Calculated properties

Within isotropic Eliashberg theory in PBEsol, tetragonal WSi2 in I4/mmm is found to have a superconducting transition temperature from isotropic Eliashberg theory of 0.0 K.
Within r²SCAN, Cs2AgGeCl5 in Cm is found to have an electron DOS mass of 0.61 m₀, a lightest principal electron mass of 0.38 m₀, an electron effective mass in the heaviest direction of 4.16 m₀, an energy separation to the next conduction band at the CBM of 0.82 eV, a hole density-of-states effective mass of 0.52 m₀ and a lowest hole effective mass in any crystal direction of 0.24 m₀.
K4Al3Si3O12Cl sodalite was studied in r2SCAN, for one domain at 0 K, where its magnitude of the longitudinal piezoelectric coefficient d_33 along c equals 0.0 pC/N.
BaNb3O6 in P-62m was studied in PET-MAD, harmonic, on a structure that the potential relaxed and DFT didn't, where its lowest zone-center optical phonon frequency (MLIP, imaginary shown as negative) equals 81 cm⁻¹, its maximum phonon frequency at Γ from a machine-learned interatomic potential (no NAC) equals 660 cm⁻¹, its lowest vibrational wavenumber among modes that double the unit cell (machine-learned force field, negative when imaginary) equals 41 cm⁻¹, its largest imaginary phonon frequency from a machine-learning potential (given as negative, 0 if none) equals 0 cm⁻¹, its maximum phonon frequency (machine-learning potential) equals 684 cm⁻¹ and its mean phonon frequency ⟨ω⟩ (MLIP) equals 350 cm⁻¹.